Calculated properties

With r2SCAN meta-GGA, we obtain for a neutral Ti vacancy defect in alpha-Y2TiO5 (Ti-rich regime) an energy of formation of 14.05 eV.

Calculations on a neutral In vacancy defect in Ce3In intermetallic [Pm-3m, cubic] (In-rich regime) with r2SCAN meta-GGA yield an energy of formation of 3.17 eV.

Calculations on a neutral Se vacancy defect in tantalum selenide (Ta2Se) [P4/nmm, tetragonal] (Se-rich regime) with r2SCAN+rVV10 yield an energy of formation of 2.73 eV.

Calculations on a neutral As vacancy defect in AsS2 [P21, monoclinic] (2a site (0.41, 0.29, 0.47), As-rich conditions) with r2SCAN+rVV10 yield an energy of formation of 1.35 eV.

Calculations on a neutral N vacancy defect in Mg3NF3 [Pm-3m, cubic] (N-rich regime) with r2SCAN meta-GGA yield an energy of formation of 6.38 eV.

Calculations on a neutral H vacancy defect in C2H5KN3O4PS [P-1, triclinic] (under H-rich conditions, 2i site with fractional coordinates 0.46, 0.91, 0.88) with r2SCAN+rVV10 yield an energy of formation of 2.68 eV.

With r2SCAN+rVV10, we obtain for a neutral Te vacancy in HfGeTe [P4/nmm] (Te-rich) an energy of formation of 3.63 eV.

With r2SCAN meta-GGA, we obtain for a neutral Ag vacancy defect in silver palladium fluoride (AgPdF6) [P-1, triclinic] (1a site (0, 0, 0), Ag-rich conditions) an energy of formation of 4.47 eV.

Calculations on a neutral Ga vacancy defect in LaNiGa2 intermetallic [Cmmm, orthorhombic] (2a site (0, 0, 0), Ga-rich conditions) with r2SCAN meta-GGA yield an energy of formation of 2.09 eV.

Calculations on a neutral F vacancy in BaSnF6 [R-3] (F-rich) with r2SCAN meta-GGA yield an energy of formation of 4.94 eV.

With r2SCAN+rVV10, we obtain for a neutral Te vacancy defect in thallium bismuth telluride (TlBiTe2) [R-3m, rhombohedral] (Te-rich regime) an energy of formation of 1.90 eV.

With r2SCAN meta-GGA, we obtain for a neutral Zn vacancy in ZnS [P63mc] (site 2b at 1/3 2/3 0.06, Zn-rich) an energy of formation of 4.66 eV.

Calculations on a neutral Mg vacancy in Ba3MgIr2O9 [P63/mmc] (Mg-rich) with r2SCAN meta-GGA (remark: Another defect let the crystal relax to a form that is 5 meV per atom lower, so the crystal may be unstable, though in a metal so small a gain may come from the sampling of k-points) yield an energy of formation of 6.33 eV.

Calculations on a neutral Mo vacancy defect in ordered MoSe0.5S1.5 [P3m1, trigonal] (molybdenum-rich environment, lattice site 1b: x/a = 1/3, y/b = 2/3, z/c = 0.49) with r2SCAN+rVV10 yield an energy of formation of 6.68 eV.

With r2SCAN meta-GGA, we obtain for a neutral Ag vacancy defect in strontium silver silicide (SrAg2Si2) [I4/mmm, tetragonal] (Ag-rich regime) an energy of formation of 1.20 eV.

With r2SCAN meta-GGA, we obtain for a neutral Sc vacancy defect in ScAl3 intermetallic [R-3m, rhombohedral] (3a site (0, 0, 0), Sc-rich conditions) an energy of formation of 2.25 eV.

With r2SCAN+rVV10, we obtain for a neutral As vacancy defect in As2Se3 [C2/m, monoclinic] (under As-rich conditions, 4i site with fractional coordinates 0.12, 0, 0.43) an energy of formation of 1.56 eV.

With r2SCAN meta-GGA, we obtain for a neutral Si vacancy defect in lanthanum iron silicide (LaFeSi2) [Cmcm, orthorhombic] (Wyckoff 4c, x = 0, y = 0.46, z = 0.25, silicon-rich) an energy of formation of 0.83 eV.

With r2SCAN meta-GGA, we obtain for a neutral Pt vacancy defect in Ca3Pt2Ga2 intermetallic [Pbcm, orthorhombic] (Pt-rich regime) an energy of formation of 2.67 eV.

With r2SCAN+rVV10, we obtain for a neutral Te vacancy defect in ordered Hg0.25Cd0.75Te [P-43m, cubic] (Te-rich regime) (remark: ends as Hg on Te's site beside a vacancy of Hg) an energy of formation of 2.15 eV.

With r2SCAN+U, we obtain for a neutral Te vacancy in Fe2TeO6 [P42/mnm] (Te-rich) an energy of formation of 10.26 eV.

Calculations on a neutral Si vacancy in Ca2SiS4 [Pnma] (Si-rich) with r2SCAN meta-GGA yield an energy of formation of 5.37 eV.

With r2SCAN meta-GGA, we obtain for a neutral Ga vacancy defect in ordered FeGa0.25Al0.75 [Pmmm, orthorhombic] (Ga-rich regime) an energy of formation of 1.83 eV.

With r2SCAN meta-GGA, we obtain for a neutral In vacancy defect in ordered In1.75Ga0.25O3 [C2/c, monoclinic] (Wyckoff 4e, x = 0, y = 0.22, z = 0.25, indium-rich growth conditions) an energy of formation of 8.33 eV.

Calculations on a neutral Pd vacancy defect in PmTh2Pd intermetallic [Cmcm, orthorhombic] (Pd-rich regime) with r2SCAN meta-GGA yield an energy of formation of 2.35 eV.

Calculations on a neutral Y vacancy in YCoGa [Pnma] (Y-rich) with r2SCAN meta-GGA yield an energy of formation of 3.25 eV.

With r2SCAN meta-GGA, we obtain for a neutral O vacancy in BaO3 [Aea2] (site 4a at 0 0 0.47, O-rich) an energy of formation of 0.07 eV.

With r2SCAN meta-GGA, we obtain for a neutral Sc vacancy defect in ScNiAl2 intermetallic [Cmcm, orthorhombic] (Sc-rich regime) an energy of formation of 3.49 eV.

Calculations on a neutral O vacancy defect in rhombohedral YOF (O-rich regime) with r2SCAN meta-GGA yield an energy of formation of 7.21 eV.

With r2SCAN meta-GGA, we obtain for a neutral Se vacancy defect in Ag2Ga2SeS3 [C2, monoclinic] (Se-rich regime) an energy of formation of 2.53 eV.

Calculations on a neutral Pt vacancy defect in yttrium platinum boride (YPt2B) [P6222, hexagonal] (Pt-rich regime) with r2SCAN meta-GGA yield an energy of formation of 2.80 eV.

With r2SCAN+rVV10, we obtain for a neutral As vacancy in Ca5As3 [P63/mcm] (As-rich) an energy of formation of 4.26 eV.